- hexagonal La2O3, complex of an O-site vacancy and a H interstitial defect (V_O–H_i), charge +1, at a 6-fold site of O, D3d symmetry: PBEsol at r²SCAN's lattice (remark: the H fills the vacancy) mean distance from H to 6 La neighbours (for the defect's H, 70-site cell, one k-point) 2.821 Å